Computed values

non-crystalline InGaZnO₄ formed by cooling at 270 kelvin per picosecond, H atom (neighbours Zn at 1.70 Å (which has 3 O), In at 1.78 Å (4 O); nearest O at 2.50 and 2.57 Å) at interstitial H (charge -1; as H on metal; nearest metals Zn at 1.7 Å, In at 1.8 Å, Ga at 2.5 Å, Zn at 3.3 Å and Zn at 3.3 Å) by HSE06 on r²SCAN geometries (remark: such values missed their lab check, which had only other elements; a learned potential made the glass; usually not the lowest form at this charge) -> ²H NMR quadrupolar coupling parameter C_Q 0.083 MHz, quadrupolar asymmetry 0.14